DFT results

Mo2S3Se (P3m1, #156), neutral sulfur on the molybdenum site (next to 6 S), 24-atom host supercell by r²SCAN+D3(BJ)-ATM (remark: doubtful: the moment doesn't fit the electron count, so bands are partly filled on this k-mesh) => net spin magnetisation per cell 1.125 Bohr magnetons, maximum atom-resolved spin moment 0.169 Bohr magnetons
strontium zirconium titanium oxide Sr2ZrTiO6 (I4/m, #87), substitutional nitrogen impurity at the oxygen site (4-fold site), 16.7% N doping by AM05 => net spin magnetisation per cell 1 Bohr magnetons, maximum atom-resolved spin moment 0.541 Bohr magnetons
gallium aluminum phosphide Ga3Al4P7 (R3m, #160), substitutional tin impurity at the phosphorus site (site 4 of 7), 3.57% Sn doping by LDA (remark: doubtful: the moment doesn't fit the electron count, so bands are partly filled on this k-mesh) => net spin magnetisation per cell 0.555 Bohr magnetons, maximum atom-resolved spin moment 0.212 Bohr magnetons
iron niobium oxide FeNbO4 (F222, #22), substitutional nickel impurity at the iron site, substitution level 1/6 by GGA-PBEsol => net spin magnetisation per cell 2.001 Bohr magnetons, maximum atom-resolved spin moment 3.642 Bohr magnetons
zinc rhodium oxide ZnRh2O4 (Fd-3m, #227), neutral rhodium on the zinc site, 56-atom host supercell by r²SCAN => net spin magnetisation per cell 3 Bohr magnetons, maximum atom-resolved spin moment 1.639 Bohr magnetons
indium gallium aluminum phosphide InGaAlP3 (P3m1, #156), substitutional silicon impurity at the gallium site, substitution level 1/4 by WC (remark: doubtful) => net spin magnetisation per cell 0.310 Bohr magnetons, maximum atom-resolved spin moment 0.030 Bohr magnetons
spinel CdCr2S4 (Fd-3m), Pt substituting for Cr, 12.5% Pt by WC (remark: doubtful: the moment doesn't fit the electron count, so bands are partly filled on this k-mesh) => net spin magnetisation per cell 20.11 Bohr magnetons, maximum atom-resolved spin moment 2.850 Bohr magnetons
potassium niobium oxide KNbO3 (Amm2, #38), substitutional tungsten impurity at the niobium site, 25% W-doped, under -1% (100) epitaxial strain by GGA-PBE (remark: doubtful) => net spin magnetisation per cell 0.246 Bohr magnetons, maximum atom-resolved spin moment 0.072 Bohr magnetons
Rh-Pt compound RhPt (R-3m, #166), substitutional nickel impurity at the platinum site, 12.5% Ni doping by r²SCAN (remark: doubtful) => net spin magnetisation per cell 3.785 Bohr magnetons, maximum atom-resolved spin moment 1.129 Bohr magnetons
indium aluminum nitride InAl5N6 (P3m1, #156), substitutional germanium impurity at the aluminum site (site 1 of 5), 20% Ge doping by r²SCAN (remark: doubtful) => net spin magnetisation per cell 0.086 Bohr magnetons, maximum atom-resolved spin moment 0.019 Bohr magnetons
indium gallium nitride InGa2N3 (P3m1, #156), neutral gallium vacancy (site 1 of 4), 36-atom host supercell by PBE+D3(BJ) => net spin magnetisation per cell 2.999 Bohr magnetons, maximum atom-resolved spin moment 0.255 Bohr magnetons
defect chalcopyrite CdGa2Se4, substitutional silver impurity at the cadmium site, substitution level 1/5 by TPSS (remark: doubtful) => net spin magnetisation per cell 0.185 Bohr magnetons, maximum atom-resolved spin moment 0.027 Bohr magnetons
InOBr (Pmmn, #59), substitutional sulfur impurity at the bromine site, 12.5% S doping by r²SCAN+D3(BJ) => net spin magnetisation per cell 1.001 Bohr magnetons, maximum atom-resolved spin moment 0.545 Bohr magnetons
magnesium sulfide MgS (P3m1, #156), neutral magnesium vacancy (site 3 of 8), 64-atom host supercell by optB86b-vdW => net spin magnetisation per cell 2 Bohr magnetons, maximum atom-resolved spin moment 0.349 Bohr magnetons
Al3PAs2 (P3m1, #156), substitutional germanium impurity at the phosphorus site, substitution level 1/4 by r²SCAN+rVV10 (remark: doubtful) => net spin magnetisation per cell 0.445 Bohr magnetons, maximum atom-resolved spin moment 0.057 Bohr magnetons
willemite-II Si3N4, neutral silicon vacancy, 28-atom host supercell by GGA-PBEsol => net spin magnetisation per cell 4 Bohr magnetons, maximum atom-resolved spin moment 0.436 Bohr magnetons